First-principles data

| formula | symmetry | system | theory | result |
|---|---|---|---|---|
| UY2Ca3N6 | C2/m, No. 12 | - | r2SCAN | conduction-band effective mass 4.20 m_0 |
| Al3Ta4Y2C3 | C2/c, No. 15 | - | r2SCAN | zz component of the Y electric-field-gradient tensor in its principal axis system 4.27 ×10²¹ V/m²; asymmetry parameter of the electric field gradient at Y 0.61 |
| InMgCsCl6 | P312, No. 149 | - | r2SCAN+rVV10 | calculated energy band gap 4.55 eV |
| Ni4La2Ge3Sb | P4mm, No. 99 | - | r2SCAN | 5d orbital population per La atom (occupied states) 2.3; band center ε_5d − E_F of occupied La states -2.63 eV; 4f orbital population per La atom (occupied states) 0.2; band center ε_4f − E_F of occupied La states -1.96 eV; 3d orbital population per Ni atom (occupied states) 8.9; band center ε_3d − E_F of occupied Ni states -1.86 eV |
| C20H18CdN2O10 | P-1, No. 2 | - | r2SCAN+rVV10 | effective mass of holes at 6° to the ac-plane normal 2.1 m_0; hole eff. mass (6° from c) 5.4 m_0; hole effective mass at 3° from the normal to the bc plane 39 m_0 |
| Ru2MnZr3 | P4/mmm, No. 123 | - | r2SCAN | resistivity × MFP, worst axis 64.0 ×10⁻¹⁶ Ω m² |
| CrSr2SbO6 | I4/m, No. 87 | - | r2SCAN+U | V/N 12.2 Å^3/atom |
| La3Y13O24 | P1 | - | r2SCAN | C45 9.6 GPa; C46 -0.2 GPa; C56 0.0 GPa |
| InRhMg3 | Cmcm, No. 63 | - | r2SCAN | mean Bader charge on magnesium atoms 1.47 e; mean Bader charge on rhodium atoms -3.32 e; mean Bader charge on indium atoms -1.09 e |
| rhombohedral Al4C3 | - | - | r2SCAN | ab-plane effective electron mass 0.28 m_0; m_e*[001] 1.1 m_0 |
| V4Bi3GdO16 | C222, No. 21 | - | r2SCAN | mean Bader charge on gadolinium atoms 2.26 e; mean Bader charge on bismuth atoms 2.16 e; mean Bader charge on vanadium atoms 2.26 e; mean Bader charge on oxygen atoms -1.11 e |
| SnIn2S4 | Pnma, No. 62 | - | r2SCAN | effective electron mass in the b direction 0.29 m_0; electron effective mass along a 0.33 m_0; m_e*[001] 1.4 m_0 |
| BiTl2CsF6 | P21/c, No. 14 | - | r2SCAN | mean Bader charge on cesium atoms 0.92 e; mean Bader charge on thallium atoms 0.86 e; mean Bader charge on bismuth atoms 2.21 e; mean Bader charge on fluorine atoms -0.81 e |
| La2Pd4Zn3Ga | P-4m2 | - | r2SCAN | abs(C_Q) for Ga 10.9 MHz; highest nuclear quadrupole resonance frequency of gallium 5.45 MHz |
| VRb3Se4 | I-43m, No. 217 | - | r2SCAN+rVV10 | d_NN(V–Se) 2.29 Å; d_NN(Rb–Se) 3.32 Å |
| O | P42/mnm, No. 136 | - | r2SCAN+rVV10 shifted to the HSE06 gap | optical absorption edge at 1 μm⁻¹ (direct transitions only) 4.50 eV; calculated absorption onset relative to the band gap 0.05 eV; optical absorption edge at 10 μm⁻¹ (direct transitions only) 4.84 eV; direct-transition absorption coefficient α(589 nm) 0.00 per μm; maximum theoretical PV efficiency for a 0.5-micrometer-thick absorber (direct absorption only) 0.0 % |
| Sc6Ge2PSe3 | C2/m, No. 12 | - | r2SCAN | C46 -7.5 GPa |
| ordered Ta0.5Nb0.5Se2 | P-6m2, No. 187 | - | r2SCAN+rVV10 | magnetization M 0.00 μB per atom |
| Zn2(PO4)F | C2/c | - | r2SCAN + spin-orbit coupling | spin-orbit-induced spin splitting in the valence band 0.00 meV; valence-band spin-splitting strength α_v 0.00 eV Å; SOC-induced conduction-band spin splitting 0.00 meV; spin-splitting parameter α of the conduction band 0.00 eV Å |
| Ta2HfSi2 | P4/mbm, No. 127 | - | r2SCAN | N(E_F) including spin-orbit coupling 0.21 per eV per atom; cohesive energy per atom with spin-orbit coupling (SOC) 6.77 eV per atom |
| InAu9Ag2 | P4/mmm, No. 123 | - | r2SCAN | reflectivity at 450 nm 49 %; reflectivity at 550 nm 64 %; reflectivity at 633 nm 88 %; reflectivity at 650 nm 89 % |
| CaV4O6 | P21/m | - | HSE06 | calculated minimum direct band gap 0.68 eV |
| RhCsTeO6 | P312, No. 149 | - | r2SCAN shifted to the HSE06 gap | index of refraction at 589 nm for light polarized perpendicular to the c-axis 2.12; refractive index n_c at 589 nm 2.10 |
| Sn2AlCa | I4/mmm, No. 139 | - | r2SCAN | ratio of absorption cross-section to particle volume for a small sphere suspended in water at wavelengths of 400 to 700 nm 12 μm²/μm³; ratio of absorption cross-section to particle volume for a small sphere suspended in water at wavelengths of 700 to 1350 nm 5.4 μm²/μm³ |
| CePuAs2 | P4/mmm | - | r2SCAN+rVV10 | real part of the dielectric function at 633 nm 8.3; Im(ε) at 633 nm 10 |
| Ni6GaSn | P-6m2 | - | r2SCAN | 5s orbital population per Sn atom (occupied states) 1.4; band center ε_5s − E_F of occupied Sn states -8.82 eV; 5p orbital population per Sn atom (occupied states) 3.0; band center ε_5p − E_F of occupied Sn states -4.58 eV |
| Pd5V | Cmmm, No. 65 | - | r2SCAN | C11 238 GPa; C12 157 GPa; C13 156 GPa; C22 227 GPa; C23 164 GPa; C33 231 GPa |
| CuNi4La2Sb3 | P-4m2, No. 115 | 121Sb Mössbauer spectroscopy | r2SCAN | mean isomer shift δ with respect to InSb 2.18 mm/s |
| SnZnRh | P4/nmm, No. 129 | - | r2SCAN | ħω_p (intraband, unscreened) 5.89 eV; lowest bare plasma energy over all polarisations 5.66 eV; first (lowest) plasmon energy 15.62 eV; −ε_1/ε_2 at 633 nm 0.31; solar absorptance of an opaque sample 40 %; visible light transmittance of a 10 nm film 47 % |
| NiLiCl4 | P-1, No. 2 | - | HSE06 | calculated minimum direct band gap 1.58 eV |
| CdCaCs2I6 | P-3m1, No. 164 | - | r2SCAN+rVV10 | splitting of the top two valence bands 0.00 eV |
| Cd3MgRbSb3 | Pmm2, No. 25 | - | r2SCAN+rVV10 | formation energy per atom -0.34 eV per atom |